Simulation summary

Formula, Space group, System, Functional, Remark, Result, experiment
CaBiO2Cl, "I4mm, no. 107", -, r²SCAN, -, cell volume per atom 18.7 Å³ per atom, -
Cs2Sn2O3, "Pm-3m, no. 221", no spin, r²SCAN+rVV10, -, ΔHf -1.60 eV per atom, -
NaBeH3, "Immm, no. 71", -, "HSE06, of the electrons alone, at long wavelengths", -, birefringence Δn 0.081; n 1.606, -
rock-salt YAs, "Fm-3m, no. 225", -, "phonons alone in r²SCAN, at 300 K", -, electron MFP at 300 K from r²SCAN 30.5 nm, -
LiAl3CO3, Cmc21, -, HSE06, -, calculated minimum direct band gap 4.58 eV, -
HgSO4, Pmn21, -, r²SCAN+rVV10, -, crystallographic density Dx 6.53 g/cm³; energy above the lowest-energy combination of other phases -81 meV per atom; energy of cohesion 3.73 eV per atom, "density 6.47 g/cm³ (rhombic, 293 K)"
ordered In0.5Ga1.5Se3, "P31, no. 144", -, r²SCAN, -, magnetic moment per atom 0.00 μ_B/atom, -
KSbTe2, "C2/c, no. 15", -, r²SCAN+rVV10, without LO-TO splitting, maximum zone-center phonon frequency (no LO-TO splitting) 169 1/cm, -